{"compound": "NbTaLiNaO₆", "space_group": "R3", "method": "r2SCANh", "remark": "doubtful: it includes the strain energy of another functional's geometry", "enthalpy of mixing ΔH_mix from the R3 end members NaLiNb₂O₆ and NaLiTa₂O₆ [meV atom⁻¹]": 0.703}